Calculated properties

Q: What does r²SCAN give for CoSi2 (No. 225) (fluorite-type structure, in uniaxial strain normal to (110), lateral lattice held) (remark: past the first instability in r2SCAN)?
A: The Co-Si bond length (most elongated bond of this type) under a tensile strain of 15% is 2.499 angstrom, the Co-Si bond length (most elongated bond of this type) under a tensile strain of 18% is 2.545 angstrom, the Co-Si bond length (most elongated bond of this type) under a tensile strain of 21% is 2.592 angstrom, the Co-Si bond length (most elongated bond of this type) under a tensile strain of 24% is 2.640 angstrom, the Co-Si bond length (most elongated bond of this type) under a tensile strain of 27% is 2.689 angstrom and the Co-Si bond length (most elongated bond of this type) under a tensile strain of 30% is 2.738 angstrom.